DFT results

RPBE//rev-vdW-DF2 predicts that the reaction cyclo[CH2CH2CH2CHCH]* → cyclo[CH2CH2CHCHCH]* + H* on Al-terminated D023-ZrAl3(110) (remark: not checked against measurements) has a reaction energy (each species adsorbed separately) of 0.27 eV.